gas-phase reaction Si(CH3)3(OC(CF3)(CHC(CF3)(O))) → Si(CH2)(CH3)(OC(CF3)(CHC(CF3)(O))) + CH4
functional: ωB97M-V//PBE0-D3(BJ)
remark: not checked against measurements; spin-contaminated
ΔH_298K of reaction: 137.0 kJ/mol

gas-phase reaction S(NEt2)2 → SH(NEt2) + EtN=CHMe
functional: ωB97M-V//PBE0-D3(BJ)
remark: not checked against measurements
ΔH_298K for the reaction: 36.2 kJ/mol
ΔG_rxn at 298 K and 1 bar: -20 kJ/mol
ΔG_rxn at 500 K and 1 bar: -61 kJ/mol
ΔG_rxn at 700 K and 1 bar: -103 kJ/mol

gas-phase HCl activation by IrCl3 through oxidative addition to yield IrHCl4
functional: ωB97M-V//ωB97X-D3(BJ)
remark: this method missed its lab check on transition metals' reaction enthalpies; strong spin-orbit coupling is left out
298 K reaction enthalpy: -8.3 kJ/mol
Gibbs free energy of the products relative to the reactants at 100 °C and 1 bar: 47.7 kJ/mol
Gibbs free energy of the products relative to the reactants at 200 °C and 1 bar: 62.6 kJ/mol
Gibbs free energy of the products relative to the reactants at 300 °C and 1 bar: 77.3 kJ/mol
Gibbs free energy of the products relative to the reactants at 400 °C and 1 bar: 91.9 kJ/mol

gas-phase reaction SiBr2(CH3)2 → SiBr(CH3)2 + Br
functional: r2SCAN-D4//PBE0-D3(BJ)
remark: not checked against measurements
ΔH_298K of reaction: 392.6 kJ/mol

the gas-phase reaction Co(iPr-amd)2 → Co(iPr-amd) + iPr-amd, iPr-amd: N,N'-diisopropylacetamidinate
functional: optB88-vdW//PBE0-D3(BJ)
remark: not checked against measurements
ΔH_298K of reaction: 366.1 kJ/mol

gas-phase silylation reaction Si(OCH3)4 + Si2H6 → CH3OSi(OCH3)(SiH3)OCH3 + SiH3OCH3
functional: PW6B95-D3(BJ)//ωB97X-D3(BJ)
remark: not checked against measurements
298 K reaction enthalpy: 45.6 kJ/mol

gas-phase reaction WCp2H2 → WCp2 + H2
functional: ωB97M(2)//PBE0-D3(BJ)
remark: not checked against measurements; spin-orbit coupling is treated only roughly
ΔH_298K for the reaction: 196.7 kJ/mol

gas-phase reaction Si(NMe2)3(NiPr2) → Si(NHiPr)(NMe2)3 + propene
functional: CCSD(T)//PBE0-D3(BJ)
remark: not checked against measurements
ΔH_298K for the reaction: 47.4 kJ/mol